adsorbed CCHCHCHC(C)CHC on Ru(0001) with preadsorbed CN at 2.0 per nm², supercell area of 1.02 nm²
functional: RPBE//rev-vdW-DF2
remark: the same calculation in rev-vdW-DF2 missed its lab check on clean surfaces
formation energy (against CH4(g) and H2(g)): 10.28 eV
change in adsorption energy from the clean surface (positive if weaker): 0.23 eV

SiH3SiH2(ads) on Cl-precovered Mo(110) with an Cl areal density of 5.3 × 10^14 cm⁻², supercell area of 1.12 nm²
functional: r2SCAN+rVV10//rev-vdW-DF2
remark: the same calculation in rev-vdW-DF2 missed its lab check on clean surfaces; the layer rearranges into a higher form than its reference, and a lower one may exist; an adsorbate has partly split; an adsorbed state may be short-lived
formation energy (against SiH4(g) and H2(g)): -2.19 eV
change in adsorption energy from the clean surface (positive if weaker): 0.28 eV